* 2H-molybdenum ditelluride [P6_3/mmc, #194], Pd_Mo: r2SCAN+rVV10 Bader charge on Pd for defect charge state q = +2 -0.22 e, Bader charge on Pd for defect charge state q = +1 -0.22 e
* InAlP2 [P-4m2], interstitial Pd: r2SCAN Bader charge on Pd for defect charge state q = +1 -0.28 e, Bader charge on Pd for defect charge state q = 0 -0.31 e